{"formula": "amorphous In-Ga oxide (In:Ga = 1:2)", "case": "Ga atom (bonded to 4 O; 3.65 Å from the defect) at an O vacancy (charge +2; the missing O was bonded to 1 In and 2 Ga; nearest metals Ga at 1.7 Å, Ga at 1.9 Å, In at 2.2 Å, In at 3.2 Å and Ga at 3.5 Å)", "xc": "DFT-r2SCAN", "remark": "such values missed their lab check; a learned potential made the glass", "⁷¹Ga QCC (C_Q) [MHz]": -13.8, "quadrupole asymmetry parameter η": 0.23}